When Ni substituting for Ru at the Σ5 (310)[001] symmetric tilt grain boundary in CsCl-type RuAl (substituting on the most compressed Ru site, one solute atom per 0.84 nm²) is calculated with r²SCAN (remark: not checked against measurements), the segregation energy from a substitutional site in bulk RuAl (negative if bound) is 0.31 eV.